## Hf2MnIr (#225)
WC results
volume: 16.2 Å³ per atom

## Ga2AlAsS3 (Cm)
TASK results
average electron effective mass: 0.25 mₑ

## LaSeO3F (#2)
r²SCAN+D4 results
average electron effective mass: 2.65 mₑ

## LiZrRuAs (F-43m), on the lattice of LiZrRuSb
rSCAN results
theoretical min. direct gap: 0.669 eV

## BaCa2Bi2 (#164)
WC results
hole effective mass (harmonic mean over directions): 0.308 mₑ

## Mg2CdHgSe4 (#6), on the lattice of Mg2CdHgTe4
DD-r²SCANH results
theoretical E_g: 2.03 eV

## Fr2LuAgBr6 (#225), -1.5% uniaxial strain along [110]
B1WC results
theoretical min. direct gap: 4.426 eV

## CuVO3 (#63)
HSE06 hybrid DFT results
remark: doubtful
theoretical min. direct gap: 1.325 eV